the surface reaction CF2_ads → CF_ads + F_ads on single-crystal Ir(100) was studied in r2SCAN+rVV10//rev-vdW-DF2 (remark: not checked against measurements), where its reaction energy (each species adsorbed separately) equals -0.78 eV. The reaction BH3(g) → BH2* + H* (dissociative adsorption; BH2 goes to the Ge atom and H to the Si atom) at the two atoms of one dimer (bare Si and bare Ge) on clean Si0.5Ge0.5(001)-(2×1) strained to Si (−2.0%) (A = 2.36 nm² per surface cell) was studied in rev-vdW-DF2//r2SCAN+rVV10 (remark: not checked against measurements; one random arrangement of the alloy; other bonds change too), where its reaction energy (from the separated reactants to the product) equals -1.60 eV. The reaction Al(CH3)2* → AlCH3* + CH3* (decomposition of an adsorbed fragment; the group's CH3 moves to a surface In atom that is bonded to its site, and its Al atom bonds to a surface As atom that is two bonds from its site) at two bonded surface atoms (In-CH3 and As-Al(CH3)2) on otherwise clean (110)-oriented InAs surface (A = 1.57 nm² per surface cell) was studied in ωB97M-V//r2SCAN+rVV10 (remark: not checked against measurements; the surface rearranged as it relaxed), where its reaction energy equals 0.67 eV and its reaction energy (to the product, at the best site found) equals 0.31 eV. Within rev-vdW-DF2, the reaction SiICH2CHCH2* → CH2CHCH2* + SiI* on Ni/Si-terminated NiSi(010) (axes b < a < c) (remark: not checked against measurements) is found to have a reaction energy (each species adsorbed separately) of 0.03 eV. Within rev-vdW-DF2//r2SCAN+rVV10, the reaction O-Co(C5H5)* + MeOH → O-Co(OMe)* + CpH (co-reactant's ligand exchange; following O-H* + CoCp2 → O-Co(C5H5)* + CpH; the grafted Co is bonded to one O and one OH of the surface) on hydroxylated (101) surface of α-cristobalite SiO2, 4.9 OH nm⁻², all single silanols (A = 1.63 nm² per surface cell) (remark: not checked against measurements; the reference surface isn't in its lowest form; the reference surface relaxed to a lower form) is found to have a reaction energy (from the separated reactants to the separated products) of 0.44 eV, a reaction energy (from the separated reactants to the adsorbed products, before desorption) of -0.54 eV and a desorption energy of the gaseous product of 0.98 eV. Within optB88-vdW//rev-vdW-DF2, the reaction Ru(cyclo[C(CH2CH2)CHCHCHCH])* → Ru* + cyclo[C(CH2CH2)CHCHCHCH]* on Al/Ru-terminated RuAl(110) (remark: this method puts whole depositions too far uphill) is found to have a reaction energy (each species adsorbed separately) of 0.70 eV. the reaction MoF5* → MoF4* + F* on Si-terminated Mo3Si(110) precovered with 17.7 Si per nm² (1.35 nm² cell) was studied in rev-vdW-DF2 (remark: this method puts whole depositions too far uphill; the surface itself rearranges; the search may have missed a lower arrangement of the layer), where its reaction energy (each species adsorbed separately) equals -0.53 eV. Within optB88-vdW//rev-vdW-DF2, the reaction CH2CC* → CHCC* + H* on Al/Cu-terminated θ-CuAl2(101) (remark: not checked against measurements; the surface itself rearranges) is found to have a reaction energy (each species adsorbed separately) of 0.38 eV.